DFT results

| Formula | System | Functional | Remark | E_B(O 1s) (adsorbate-free surface E_vac = 0, calibrated to one experimental line) [eV] | E_B(O 1s) − E_B(substrate O 1s) [eV] | Initial-state contribution to the O 1s core-level shift relative to the substrate peak [eV] | Screening component of the substrate-referenced oxygen 1s binding-energy shift [eV] |
|---|---|---|---|---|---|---|---|
| α-cristobalite SiO2(101) slab with single (Q3) silanols at a coverage of 4.9 nm⁻² | O atom (in C3H11HfO6Ti; bonded to Ti and Hf; accepting an H bond from O) of the adsorbed product of the step Hf-O-H* + Ti(OMe)4 → Hf-O-Ti(OMe)3* + MeOH (earlier: HfCl4 binds at O-H and loses Cl as HCl, then H2O replaces the grafted group's Cl with OH, releasing HCl (three times)), θ = 0.61 nm⁻² | r2SCAN ΔSCF on r2SCAN+rVV10 geometries | its lab check passed, but had no case like this; the product may have lower forms | 536.14 | -1.83 | -0.54 | -1.29 |